Within r2SCAN+rVV10, the TiSi2(010) [Fddd]/orthorhombic Ag2SO4(111) interface (remark: this method failed a lab check: work of separation) is found to have a work of separation of 1.52 J/m².
P4/nmm LaOBr(001) on Im-3m Mo(100) was studied in r2SCAN+rVV10 (remark: this method missed its lab check), where its static permittivity of the film along the normal equals 11.1.
the cubic FeRh(110)/B2 HoHg(110) interface was studied in r2SCAN+rVV10, where its work of separation equals 3.21 J/m², its shortest distance across equals 2.54 Å and its contact potential equals 1.07 eV.
F-43m SiC(111)B on R3m MoS2(0001) was studied in r2SCAN+rVV10, where its work of separation equals 0.63 J/m², its shortest distance across equals 2.27 Å and its interface dipole equals 0.27 eV.
Within r2SCAN+rVV10 with HSE06 band edges, Fm-3m HoS(100) on I4/mmm K2UO4(001) (remark: this method failed a lab check: a barrier's change between two metals on one substrate; 4f levels left out) is found to have an electron barrier of 0.62 eV and a hole barrier of 2.67 eV.
a Mg0.8Ga0.2O1.1 gate dielectric on monolayer WSe2 was studied in dielectric-dependent PBE0 (remark: a learned potential made the glass; this method failed its lab check), where its theoretical insulator gap equals 5.337 eV.
Within DFT (r2SCAN), the CaGe/4H-SiC(000-1) contact is found to have an interface energy of 1.82 J/m².
Ni(001) on BaWO4(101) (scheelite structure) was studied in r2SCAN+rVV10 with HSE06 band edges, where its electron barrier equals 2.01 eV.
Within r2SCAN+rVV10, Ag(111) on Ta2B(101) (CuAl2 structure) is found to have a work of separation of 2.72 J/m², a work of adhesion (at most twice the metal's surface energy) of 2.48 J/m², a contact angle of 0 degrees and a spacing of 2.15 Å.
Within DFT (r2SCAN), I in Cu at 800 K is found to have a free energy of segregation to grain boundaries of -1.227 eV, a segregation energy at the deepest site of -1.494 eV and a volume added per dissolved atom of 16.420 Å³.
Within DFT (r2SCAN), Bi in place of Si at the interface of GaP on Si(001) (1.69×10¹⁴ per cm²) is found to have a segregation energy (from the interior of Si) of 0.05 eV.
C2/m Ga2O3(100) on C2/m Ga4GeO8(001) was studied in r2SCAN+rVV10 with HSE06 band edges, where its valence offset (film less substrate) equals -0.18 eV and its conduction offset (film less substrate) equals -0.26 eV.
C substituting for Ge at the NiGe(212)/Ge(001) interface (1.55 x 10^14 cm^-2) was studied in DFT (r2SCAN) (remark: another sort of site lies lower; the Fermi level reaches a band edge; a lone dopant may differ; an idealized interface; this method failed its lab check), where its electron barrier equals 0.36 eV and its hole barrier equals 0.00 eV.
the AlGaAs (43.75% Al)/AlAsSb (12.5% Sb) heterojunction grown on AlAs0.875Sb0.125(001) was studied in HSE06 + SOC, where its electron barrier from the first layer into the second equals -0.134 eV, its hole barrier from the first layer into the second equals 0.141 eV, its theoretical first layer's gap equals 1.737 eV and its theoretical second layer's gap equals 1.745 eV.
Within r2SCAN+rVV10 with HSE06 band edges, a vertical InSe/BiOBr heterostructure of monolayers (remark: this method failed a lab check: barrier for holes) is found to have a hole barrier from the lower sheet into the upper of -1.469 eV.
a Re3Ru/ZrO2 stack was studied in DFT (r2SCAN) (remark: a learned potential made the glass), where its work function of the parted electrode equals 4.466 eV and its unrelaxed work of separation equals 2.607 J/m².
Within DFT (r2SCAN), the CoAl/diamond(111) contact is found to have an interface energy of 3.57 J/m².
Within r2SCAN+rVV10, the Ag(111)/Mo-terminated Mo2B(001) (CuAl2 type) interface is found to have a work of separation of 3.12 J/m², a work of adhesion (at most twice the metal's surface energy) of 2.48 J/m², a contact angle of 0 degrees and a spacing of 2.41 Å.
the β-Al0.75In0.25GaO3/β-Ga2O3 heterojunction grown on β-Al1.25Ga0.75O3(010) was studied in a dielectric-dependent hybrid + SOC, where its electron barrier from the first layer into the second equals -0.514 eV, its theoretical first layer's gap equals 5.682 eV and its theoretical second layer's gap equals 5.260 eV.
Within DFT (r2SCAN), the Pd3B/Ge(001) contact is found to have an interface energy of 0.26 J/m².
Within r2SCAN+rVV10, the hexagonal Ti2AlC(0001)/tetragonal Hf5Te4(110) interface is found to have a work of separation of 2.40 J/m², a shortest distance across of 2.64 Å and a contact potential of 1.29 eV.
Pmmn Cu3Sn(100) on P-3m1 ZrSe2(0001) was studied in r2SCAN+rVV10 (remark: this method failed a lab check: work of separation), where its work of separation equals 0.57 J/m².
Within DFT (r2SCAN), In substituting for Ge at the NiGe(212)/Ge(001) interface (1.55 x 10^14 cm^-2) (remark: the contact is strongly strained; an idealized interface; this method failed its lab check) is found to have an energy relative to the main interface site (in place of Ge, in the third atomic layer of NiGe) of 0.00 eV and an energy relative to the main interface site (in place of Ge, in the interior of NiGe) of 0.48 eV.
Within HSE06 + SOC, the AlGaN (37.5% Al)/InGaN (12.5% In) heterojunction grown on GaN(0001) (remark: this method failed a lab check: barrier for holes) is found to have a hole barrier from the first layer into the second of -0.364 eV.
Within DFT (r2SCAN), ZrNi2Ga on β-Ga2O3(-201) is found to have an interface energy of -1.22 J/m².
the tetragonal Mo5Si3(101)/orthorhombic TlF(100) interface was studied in r2SCAN+rVV10 (remark: this method failed a lab check: work of separation), where its work of separation equals 0.92 J/m².
Within r2SCAN with HSE06 band edges, the TiRu/O-terminated diamond(001) contact (remark: this method failed its lab check) is found to have an electron barrier of 3.80 eV and a hole barrier of 1.50 eV.
Within r2SCAN+rVV10 with HSE06 band edges, tetragonal SrMoO4(101) with an orthorhombic Ni3B(001) overlayer (remark: this method failed a lab check: a barrier's change between two metals on one substrate) is found to have an electron barrier of 1.21 eV and a hole barrier of 3.97 eV.
the Pd(111)/SrHfO3(001) (orthorhombic perovskite type) interface was studied in r2SCAN+rVV10 (remark: this method failed a lab check: a work of adhesion's change between two substrates), where its work of separation equals 1.41 J/m², its work of adhesion (at most twice the metal's surface energy) equals 1.41 J/m² and its contact angle equals 105 degrees.
Nb3Pt on CdS(0001) was studied in DFT (r2SCAN), where its interface energy equals 0.13 J/m².
In0.75Ga0.25Sb/In0.875Al0.125Sb on InSb(001) was studied in HSE06 + SOC (remark: a layer has next to no gap), where its electron barrier from the first layer into the second equals 0.230 eV, its hole barrier from the first layer into the second equals 0.090 eV, its theoretical first layer's gap equals -0.086 eV and its theoretical second layer's gap equals 0.234 eV.
Within r2SCAN+rVV10 with HSE06 band edges, I41/a HfGeO4(112) on P-3m1 Hf2N2S(0001) is found to have a valence offset (film less substrate) of -1.97 eV and a conduction offset (film less substrate) of 2.52 eV.